{"formula": "monoclinic Pb3S2Br2", "sg": "C2/m", "xc": "hybrid DFT (HSE06)", "lattice constant a [angstrom]": 14.02, "lattice constant b [angstrom]": 4.237, "unit-cell parameter c [angstrom]": 8.165, "ρ [g cm⁻³]": 5.911, "mean distance to the closest neighbouring atom [angstrom]": 2.858, "interaxial angle β in the conventional cell [°]": 101.6}
{"formula": "cubic Cs2SeCl6", "sg": "Fm-3m", "case": "neutral native cesium interstitial, 36-atom cell, μi = μi(pure element)", "xc": "vdW-DF2", "remark": "doubtful: it includes the strain energy of another functional's geometry", "energy of formation [eV]": -0.18}
{"formula": "orthorhombic Ga2PdPtLa", "sg": "Cmme", "case": "silver-for-platinum substitution, substitution level 1/6", "xc": "DFT (r2SCAN)", "substitution energy E_sub [eV]": 1.91}
{"formula": "tetragonal RhV7 (1 0 0)", "sg": "I4/mmm", "case": "film 8.4 angstroms in thickness", "xc": "DFT (r2SCAN)", "density of states within about 0.2 eV of the Fermi energy [states/eV per atom]": 1.032}
{"formula": "Sc4Ge2N", "sg": "I4/mmm", "case": "C substituting for N, 1 in 5", "xc": "DFT (r2SCAN)", "substitution energy E_sub [eV]": 2.18}
{"formula": "Rb4CdP2", "sg": "R-3m", "xc": "r2SCAN+D3(BJ)", "remark": "doubtful: it includes the strain energy of another functional's geometry", "enthalpy of formation [eV atom⁻¹]": -0.44}
{"formula": "WFe3Si2", "sg": "P4/mmm", "xc": "GAM", "density of states within about 0.4 eV of the Fermi energy [states/eV per atom]": 0.629}
{"formula": "cubic WO2 (1 1 1)", "sg": "Fm-3m", "case": "film 14.1 angstroms in thickness", "xc": "vdW-DF3-opt2", "remark": "doubtful: it includes the strain energy of another functional's geometry", "γ_surf [J/m^2]": 1.26}
{"formula": "SrCa2YSe4", "sg": "P2/m", "case": "neutral Ca vacancy (site 2 of 2), 32-atom cell", "xc": "r2SCAN+D3(BJ)", "density of states within about 0.4 eV of the Fermi energy [states/eV per atom]": 0.199}
{"formula": "TaNbC", "sg": "P3m1", "case": "V substituting for Nb, 25% V", "xc": "optB88-vdW", "density of states within about 0.4 eV of the Fermi energy [states/eV per atom]": 0.416}
{"formula": "orthorhombic ordered Sn0.5Si0.5O2 (0 1 0)", "sg": "Cmmm", "case": "film 6.4 angstroms in thickness", "xc": "HSE06@PBE", "VBM depth below vacuum [eV]": 8.84}
{"formula": "Pd6Te5S", "sg": "R32", "xc": "DFT-PBEsol", "enthalpy of formation [eV atom⁻¹]": -0.33}